At the PBEsol+D3(BJ) level, a (010)-oriented surface of monoclinic LuBiO4 [C2/c] (film thickness 10.9 Å) shows an ionization energy of 7.02 eV.
At the r²SCAN+rVV10 level, the H_i^{×} defect in hexagonal TaCrGaC [P-6m2] (32-atom simulation cell) shows a density of states within about 0.4 eV of the Fermi level of 0.398 states/eV per atom, a spin polarisation near the Fermi level of 25.40 %, a net spin moment of the cell of 15.52 μB and a largest spin moment on one atom of 1.968 μB.
According to DFT (PBEsol), a nanosheet of AgBrCl (remark: doubtful) has a work function of 6.14 eV.
According to HSE06 hybrid DFT, a (10-10)-oriented surface of trigonal potassium hexachloroniobate(IV) [P-3m1] (film thickness 11.9 Å) has a work function of 3.70 eV.
According to HSE06 hybrid DFT, tetragonal SrPtAl6 [P4/mmm] (remark: doubtful) has a density of states within about 0.4 eV of the Fermi level of 0.226 states/eV per atom.
According to r2SCAN meta-GGA, monoclinic Pt2Pd8Bi [C2/m] has a formation energy of -0.12 eV/atom.
At the EAM (force field) level, tetragonal Ag5Cu4 [I4/mmm] shows a bulk modulus of 114 GPa.
According to HSE06 hybrid DFT, the Ga_Si defect (next to 6 Cr and 4 Si) in tetragonal Cr3Si4 [I4/mmm] (substitution level 1/20) has a density of states within about 0.4 eV of the Fermi level of 0.209 states/eV per atom.
According to DFT (PBEsol), MnGe2 [Fmmm] has a density of 8.250 g/cm³, a mean distance to the nearest neighbour of 2.529 Å and a mean distance from Ge to its 10 nearest neighbours of 2.624 Å.
At the r2SCAN meta-GGA level, the W_Nb defect in cubic NbV2 [Fd-3m] (substitution level 1/8) shows a substitution energy of -0.16 eV.
At the TM level, BaSr2Au3O6 [C2/m] shows a density of states within about 0.4 eV of the Fermi level of 1.119 states/eV per atom and an energy of mixing from BaAuO2 and SrAuO2 in the R-3m structure of 1.376 meV/atom.
At the AM05 level, a (100)-oriented surface of tetragonal MoNi8 [I4/mmm] (film thickness 7.4 Å) shows a density of states within about 0.2 eV of the Fermi level of 1.471 states/eV per atom, a spin polarisation near the Fermi level of -51.25 % and a largest spin moment on one atom of 0.549 μB.
At the HSE06 hybrid DFT level, a neutral Pd vacancy (next to 3 Lu and 6 Sn) in LuPdSn [P31m] (27-atom cell, from the pure elements) (remark: doubtful: it includes the strain energy of another functional's geometry) shows a formation energy of 2.36 eV.
According to r2SCAN meta-GGA, a (100)-oriented surface of double perovskite strontium copper tungstate (film thickness 10.7 Å) has a net magnetic moment of 0.10 μB/atom.
At the vdW-DF2 level, the V_Ti^{×} defect (next to 6 Co and 2 Ti) in rhombohedral Ti4Co3 [R-3] (28-atom cell, Ti-rich growth conditions) (remark: doubtful: it includes the strain energy of another functional's geometry) shows a formation energy of 0.25 eV.
According to MS-B86bl, the Nb_Si defect in B2 ruthenium monosilicide (substitution level 1/16) (remark: doubtful: it includes the strain energy of another functional's geometry) has a substitution energy of 1.27 eV.
According to PET-OMat-S (machine-learned potential), Al substituting for Zn in Sc3Cu2Zn [P4/mmm] (1 in 4) has a substitution energy of -0.15 eV.
At the r2SCAN meta-GGA level, the Hf_Sc defect in tetragonal MgSc2Al9 [P4/mmm] (substitution level 1/8) shows a density of states within about 0.4 eV of the Fermi level of 0.359 states/eV per atom.
At the HISS level, a thin (001)-oriented layer of Ti2Rh3 (thickness: approx. 8 Å) shows a density of states within about 0.2 eV of the Fermi level of 0.753 states/eV per atom.
According to WC, a (0001)-oriented surface of hexagonal VPd3 [P6_3/mmc] (film thickness 8.8 Å) (remark: doubtful: it includes the strain energy of another functional's geometry) has a surface energy of 1.81 J/m2.
According to DFT (PBEsol), orthorhombic Fe5B2 [Cmmm] has a volume of 9.2 Å³/atom.
According to DFT (PBEsol), the Ca_Ni defect in L12 PtNi3 [Pm-3m] (substitution level 1/24) has a density of states within about 0.4 eV of the Fermi level of 1.474 states/eV per atom, a spin polarisation near the Fermi level of -50.61 % and a largest spin moment on one atom of 0.793 μB.
According to DFT-LDA, the Sn_V defect in hexagonal V2NAs [P6_3/mmc] (substitution level 1/16) (remark: doubtful: it includes the strain energy of another functional's geometry) has a substitution energy of 5.84 eV.
At the r²SCAN+D3(BJ) level, the Ge_Ga defect in trigonal In5GaTeSe5 [P3m1] (substitution level 1/4) shows a lattice constant a of 4.046 Å, a lattice constant c of 25.23 Å, a mean distance from the doped site to its 4 nearest neighbours of 2.634 Å and a change in volume per atom of 0.598 %.